First-principles data

r2SCAN run on hcp Co, (0001) surface, 10.1 Å slab finished: work function = 5.00 eV; vs measured: work function 5.2 eV (single crystal, (0001) face, angle-resolved photoemission)
PBE+D3 run on wurtzite ZnS (P63mc), (10-10) surface, 6.6 Å slab (remark: doubtful: it includes the strain energy of another functional's geometry) finished: surface energy = 0.62 J/m2
PBE+D3(BJ) run on VScAs2Cl2 (Pm), nanosheet, 1 layer thick finished: cleavage energy = 0.40 J/m2
RPBE run on AlBN2 (Pmc21), neutral vacant N site (next to 2 Al and 2 B), vs. pure elements, 64 atoms/cell (remark: doubtful: it includes the strain energy of another functional's geometry) finished: defect formation energy = 3.95 eV
PBE run on MoWN (Imma) finished: volume = 12.3 Å³/atom
PBEsol run on Y3Pt4 (R-3) finished: density of states within about 0.4 eV of the Fermi level = 0.420 states/eV per atom
PBE run on Ge2SiC (R3m), P substituting for Si, 1 in 7 (remark: doubtful: it includes the strain energy of another functional's geometry) finished: substitution energy = -0.26 eV
r2SCAN+D3(BJ) run on Ga3NPAs (Cm), (0 1 0) surface, 5.5 Å slab finished: calculated smallest direct gap = 1.247 eV
HSE06 run on SnPb5S4Se2 (P2/m), neutral Se vacancy (site 1 of 2), 24-atom cell finished: calculated gap between filled and empty levels = 0.000 eV
PBE run on H4NiPdS2O10 (P-1) finished: net moment = 0.11 μB/atom
PBE run on AlNaGe (P4/nmm), (1 0 0) surface, 8.4 Å slab (remark: doubtful) finished: density of states within about 0.2 eV of the Fermi level = 0.118 states/eV per atom
WC run on In6SbAs2P3 (P31m), substitutional Sn on the In site (next to 2 As, 1 P and 1 Sb), substitution level 1/18 (remark: doubtful: it includes the strain energy of another functional's geometry) finished: substitution energy = 0.61 eV
HSE06 run on PbSbO2Br (I4mm), (1 0 0) surface, 7.9 Å slab finished: ionization energy = 6.15 eV
PBEsol run on TiZrSi2O8 (Pm), substitutional N on the O site (site 5 of 6), x_N = 6.25% finished: net spin moment of the cell = 1 μB, largest spin moment on one atom = 0.527 μB
PBE+D3(BJ) run on GaAlIn2Se2Te2 (Pm), nanosheet, 2 monolayers (remark: doubtful) finished: hole mass (harmonic mean over directions) = 1.675 m_e
SevenNet-0 (machine-learned potential) run on GaInScN3 (P3m1), substitutional Al on the Ga site, substitution level 1/4 finished: substitution energy = -1.89 eV